Task: estimate the LDA result for Al₃Se₂ (R-3m, #166).
Answer: volume per atom 19.0 Å^3/atom

Task: estimate the LDA result for Mn₂AlZn (P4/mmm, #123).
Answer: density of states N(E) averaged over approximately EF ± 0.2 eV 0.672 states/eV per atom, Fermi-surface average of vF 3.217 10⁵ m/s, DOS spin polarization near EF -11.96 % and largest local magnetic moment (spin contribution) 2.254 Bohr magnetons

Q: What does PBEsol give for LiCu₂InTiSe₄ (P-42m, #111)?
A: The electron effective mass m* is 0.70 m₀.

Q: What does r²SCAN give for Cu₂HgSiS₄ (I-42m, #121)?
A: The volume per atom is 19.2 Å^3/atom.

Q: What does SevenNet-l3i5 (machine-learned potential) give for Mn₂Ru₅Co (P3m1, #156)?
A: The bulk modulus B is 214 GPa.

Task: estimate the PBEsol result for YLi2Ga2 (I4/mmm).
Answer: density of states N(E) averaged over approximately EF ± 0.2 eV 0.477 states/eV per atom

Task: estimate the SCAN+rVV10 result for BaCaSn₂O₆ (P4/mmm, #123).
Answer: volume per atom 13.4 Å^3/atom

Measurements on Pd (fcc, Fm-3m) find a shear modulus of 50 GPa (293 K) and a Young's modulus of 123 GPa.
Q: What does PBEsol give for dhcp Pd?
A: The density of states N(E) averaged over approximately EF ± 0.2 eV is 2.155 states/eV per atom, the Fermi-surface average of vF is 2.387 10⁵ m/s, the Voigt–Reuss–Hill shear modulus is 48.80 GPa, the Young's modulus (Voigt–Reuss–Hill average) is 135.7 GPa, the C11 is 279.2 GPa and the C12 is 190.2 GPa.

Task: estimate the AK13 result for GaSF (P3m1) (at 2 GPa).
Answer: electron effective mass m* 0.39 m₀

Q: What does PET-OMat-S (machine-learned potential) give for Co₂TaSi₂ (I4/mmm, #139) (-1.2% equibiaxial strain in (100))?
A: The strain energy Es is 3.985 meV/atom and the average in-plane normal stress (+ tensile, − compressive) is -4.087 GPa.

Task: estimate the HISS result for NdNb₂Al₄ (I4/mmm, #139).
Answer: magnetic moment 0.49 μB/atom

Task: estimate the PET-OMat-S (machine-learned potential) result for CdZnTe₂ (Pna2₁, #33) ([001] axis strained by -3.6%, remaining dimensions unchanged).
Answer: strain energy Es 10.04 meV/atom and uniaxial tensile stress (negative in compression) -2.799 GPa